Computed values

## Bi2AlCrO6 (R3, #146), at T = 600 K
r2SCAN+U results
50% thermal conductivity accumulation frequency: 50 cm-1
90% thermal conductivity accumulation frequency: 246 cm-1

## CdBeS2 (I-42d, #122), at T = 600 K
r²SCAN results
50% thermal conductivity accumulation frequency: 38 cm-1
90% thermal conductivity accumulation frequency: 94 cm-1

## nickelous oxide (Fm-3m, #225), at T = 300 K
r2SCAN+U results
50% thermal conductivity accumulation frequency: 83 cm-1
90% thermal conductivity accumulation frequency: 234 cm-1

## SrVO3Cl (Pnma, #62), at T = 300 K
r²SCAN results
50% thermal conductivity accumulation frequency: 101 cm-1
90% thermal conductivity accumulation frequency: 466 cm-1